compound & system & method & remark & lower limit of log10 of the uptake rate on Ru(0001) over that on TiO2 (150 °C) & upper limit of log10 of the uptake rate on Ru(0001) over that on TiO2 (150 °C) \\
\hline
bare ruthenium(0001) versus amorphous TiO2, OH coverage 4.1 nm⁻² & initial uptake of bis(ethylcyclopentadienyl)ruthenium after the inhibitor butanal (100 Pa; a full layer wherever it stays), precursor gas at 10 Pa & transition-state theory on r2SCAN+rVV10 (no better than guessing on published processes) & this method missed its lab check on sticking probabilities; first steps on ideal surfaces, not a film's selectivity; one patch of a glass that a learned potential made; the limits are for a further step that takes 1 s or no time; this approach missed its lab check on selectivity; uptake on Ru(0001) is rough; uptake on TiO2 is rough & -12.4 & 1.4 \\